Calculated properties

compound & system & theory & remark & mean cation–N bond length for 3-coordinate N on the negatively polarized surface [Å] & average Bader charge of 3-fold cation-coordinated nitrogen at the negatively polarized surface [e] \\
\hline
(0001)-cut slab of B4 (wurtzite, P63mc) GaN with 6 cationic layers and vacuum on both sides & 2×2 cell, 1 N³⁻ added on the positive face and 1 N³⁻ removed from the negative face per 35 Å² cell & r²SCAN+rVV10 & not checked against measurements & 1.86 & -1.49 \\